Calculated properties

Compound	Space group	Method	Remark	Crystal density [g/cc]
Pd4Ag3Sn	I4/mmm	DFT-r2SCAN	elastically unstable	11